First-principles data

rev-vdW-DF2//r²SCAN+rVV10 predicts that the reaction OH(surface) + 1/2 F2(g) → F(surface) + 1/2 O2(g) + 1/2 H2(g) on α-quartz SiO2(10-10) with 7.6 vicinal silanols per nm², after replacing 2.3 OH per nm² by F (1.31 nm² cell) (remark: not checked against measurements) has a coverage-averaged reaction energy, 0 → this coverage of -0.45 eV. rev-vdW-DF2 predicts that a 5-atom Rh cluster on hydroxylated monoclinic HfO2(-111), with 2.3 terminal OH and 2.3 bridging OH per nm² (lowest form found, unreacted with the surface) (remark: the same calculation in r2SCAN+rVV10 missed its lab check; rests on an intact structure that is metastable against reacting with the surface) has a reaction energy for dissociation into adsorbed fragments of 3 and 2 atoms of 3.03 eV.